First-principles data

| Formula | Symmetry | Method | Magnetization M [μB per atom] |
|---|---|---|---|
| LiCuUS4 | Imm2 | r2SCAN | 0.00 |
| Ba2MnUO6 | Fm-3m | r2SCAN+U | 0.50 |
| La2CoAgZn | P4/mmm | r2SCAN | 0.00 |
| Cs2PuCl4F2 | C2/m | r2SCAN+U | 0.44 |
| Sr2MnBr6 | P21/c | r2SCAN+U+rVV10 | 0.00 |
| Ba4GaSb | Pnma | r2SCAN | 0.00 |
| TiPdSb | Pnma | r2SCAN | 0.33 |
| BaBi15Ti12O48 | P1 | r2SCAN | 0.00 |